DFT results

Compound & Symmetry & Case & Functional & Remark & Result & experiment \\
\hline
BrCdCl5Ti & - & 2D slab & DFT-PBE & - & E_vac − E_CBM 5.74 eV & - \\
CrO3 & Ama2 & O-site N (site 1 of 3), x_N = 16.7% & PBE+D3(BJ) & - & lattice parameter a 5.812 Å; b lattice parameter 8.470 Å; c-axis lattice parameter 4.658 Å; average distance from the dopant atom to the nearest neighboring atom 1.620 Å; change in average atomic volume -1.636 % & - \\
SnS2 & I-42d & (110) surface, 6.1 Å film & DFT-PBEsol & - & E_vac − E_CBM 5.36 eV & SnS2 (P-3m1): electron affinity 4.16 eV (single crystal, 300 K, slight surface contamination, possible band bending, XPS and IPES) \\
Ga2InP3 & P63mc & neutral Ga antisite on the P site (next to 4 Ga), 36-atom cell, μi = μi(pure element) & r²SCAN+D3(BJ) & doubtful: it includes the strain energy of another functional's geometry & formation energy E_f 2.61 eV & - \\
C2CaMgN4 (0 1 0) & C2/m & 5.2 Å thick film & DFT-PBE & - & ionization energy 4.41 eV & - \\
YSc3AlN5 & Cm & neutral Y-on-Sc antisite (site 1 of 3), 30-atom cell, from the pure elements & DFT-r2SCAN & - & formation energy E_f 0.99 eV & - \\
SbScSeTe2 & - & 2D slab & DFT-r2SCAN & - & lattice parameter a 4.148 Å; thickness between the outermost atoms 6.950 Å & - \\
CGeSiSn & P3m1 & - & DFT (LDA) & - & density of states within about 0.2 eV of the Fermi energy 0.057 states/eV per atom & - \\
GeN4Si2 & I-42d & - & DFT-r2SCAN & doubtful: it includes the strain energy of another functional's geometry & formation energy -0.79 eV atom⁻¹ & - \\
NbO4Ti & - & (100) thin film, ~10 Å slab cut parallel to the {110} planes of the tetragonal parent structure & DFT-PBEsol & - & workfunction 4.79 eV & - \\
Zr3WRu2Si3 & Amm2 & (010) surface, 11.9 Å film & DFT-PBE & - & density of states within about 0.2 eV of the Fermi energy 0.648 states/eV per atom & - \\
Mo3Re & P4/mmm & - & DFT-r2SCAN & - & lattice parameter a 4.441 Å; c-axis lattice parameter 3.136 Å & - \\
Al4Mg3N8Zn3 & C2 & - & DFT-r2SCAN & - & me* 0.24 m_e & - \\
HgS2Zn (11-20) & P3m1 & 5.9 Å thick film & DFT-PBE & - & E_vac − E_CBM 4.10 eV & - \\
Si3CGe2 & Cm & P substituting for C (site 1 of 2), 1 in 6 & MACE-MPA-0 (machine-learned potential) & - & substitution energy -1.25 eV & - \\
CGeSi2 & Pmn21 & - & PET-MAD-S 1.6 (machine-learned potential) & - & formation energy 0.16 eV atom⁻¹ & - \\
HfS3 & P21/m & 2D slab, 2 layers thick & PBE+D3(BJ) & - & E_vac − E_CBM 4.84 eV & - \\
MgO & F-43m & Mg-site Li, site fraction 1/16 & DFT-PBE & - & lattice parameter a 4.607 Å; ⟨dNN⟩ (dopant site, 4-fold coordination) 2.044 Å; change in average atomic volume -0.001 % & - \\
GeGaSbTe4 & R3m & sheet, 1 layer & rev-vdW-DF2 & - & formation energy -0.07 eV atom⁻¹ & - \\
Ge2PbSi & R3m & - & revPBE & - & density of states within about 0.4 eV of the Fermi energy 0.137 states/eV per atom & - \\
Br2TiZr & P3m1 & 2D slab, 2 layers thick & PBE+D3(BJ) & - & average nearest-neighbor distance 2.686 Å; thickness between the outermost atoms 15.39 Å; average layer spacing d_avg 9.322 Å & - \\
MnZn (1 1 0) & Pm-3m & 6.2 Å thick film & DFT-PBE & - & density of states within about 0.2 eV of the Fermi energy 0.861 states/eV per atom; electron spin polarization in an energy window around EF -54.03 %; maximum local spin moment 3.370 μ_B & - \\
Al9NbTi2 & P-1 & neutral missing Al atom (site 2 of 4), 24-atom cell, μi = μi(pure element) & revPBE & doubtful: it includes the strain energy of another functional's geometry & formation energy E_f 2.62 eV & - \\
ScGaN2 & P3m1 & neutral N vacancy (next to 3 Ga and 1 Sc), 36-atom cell, from the pure elements & AM05 & doubtful: it includes the strain energy of another functional's geometry & formation energy E_f 3.48 eV & - \\
AuCu3-type In3Sc (1 1 1) & Pm-3m & 5.1 Å thick film & DFT-PBEsol & - & average nearest-neighbor distance 2.998 Å; separation of the film's two opposite outermost atomic planes 2.827 Å; smallest interatomic separation 2.998 Å & - \\
Ba2Bi2Zn & Ibam & - & DFT-PBE & - & formation energy -0.75 eV atom⁻¹ & - \\
GaIn5N6 & P31m & In-site Hg (site 2 of 2), site fraction 1/15 & r²SCAN+rVV10 & doubtful: the moment doesn't fit the electron count, so bands are partly filled on this k-mesh & net spin magnetization integrated over the cell 0.778 μ_B; maximum local spin moment 0.094 μ_B & - \\
HfRe2 & P63/mmc & (10-10) surface, 13.6 Å film & DFT-PBEsol & - & workfunction 4.13 eV & - \\
FeSb2 (0 1 0) & Pnnm & 6.4 Å thick film & DFT-PBEsol & doubtful & workfunction 4.67 eV & - \\
MoS2Se2Ti & P3m1 & - & GFN1-xTB (tight binding) & doubtful: it relaxed to a cell whose proportions differ from the given one's by over 8% & density of states within about 0.4 eV of the Fermi energy 0.557 states/eV per atom & - \\
CGePb2 & P-4m2 & Ge-site P, x_P = 12.5% & DFT-PBEsol & - & density of states within about 0.4 eV of the Fermi energy 0.301 states/eV per atom & - \\
InN4Sc3 (1 0 0) & I4/mmm & 11.3 Å thick film & DFT (LDA) & - & calculated band gap 1.14 eV & - \\